crystal & symmetry & case & method & remark & result \\
\hline
ordered Si$_{0.5}$Sn$_{0.5}$ & P$\bar{6}$m2, No. 187 & - & GFN1-xTB (tight binding) & - & volume 27.3 Å³/atom \\
Ba$_{2}$Sn$_{3}$O$_{8}$ & C2/m, No. 12 & under biaxial strain of +0.75% in the (001) plane & SevenNet-l3i5 (machine-learned potential) & without LO-TO splitting & highest optical phonon frequency at Γ 580 cm⁻¹ \\
CdPbGeO$_{4}$ & Pmc2$_{1}$, No. 26 & +1.6% equibiaxial strain in (100), other strain components zero & MN15-L & - & electronic density of states near the Fermi level (within about 0.4 eV) 0.103 states/eV per atom \\
LaNiO$_{2}$ & P4/mmm, No. 123 & - & LDA & - & electronic density of states near the Fermi level (within about 0.2 eV) 0.310 states/eV per atom; average Fermi velocity 4.889 10⁵ m/s; largest atomic spin magnetic moment 0.000 Bohr magnetons \\